First-principles data

α-cristobalite SiO₂(101) surface with 4.9 single silanol groups/nm², reaction O-SiH3* + glycol → O-SiH2(OCH2CH2OH)* + H2 (co-reactant's ligand exchange; following O-H* + SiH3(NiPr2) → O-SiH3* + HNiPr2; the grafted Si is bonded to one O of the surface), 1.63 nm² surface cell / transition-state theory on HSE06-D3(BJ)//r2SCAN+rVV10 with a CCSD(T) cluster correction (remark: r2SCAN+rVV10 missed its lab check on barriers; a higher saddle may lie on the way) / log10 reaction rate (s⁻¹ per free site, from the gas, 1 Torr, 100 °C): -10.5 / log10 reaction rate (s⁻¹ per free site, from the gas, 1 Torr, 200 °C): -8.6 / log10 reaction rate (s⁻¹ per free site, from the gas, 1 Torr, 300 °C): -7.4 / log10 reaction rate (s⁻¹ per free site, from the gas, 1 Torr, 400 °C): -6.5 / log10(k/s⁻¹) from the adsorbed state at 100 °C: -9.2 / log10(k/s⁻¹) from the adsorbed state at 200 °C: -4.7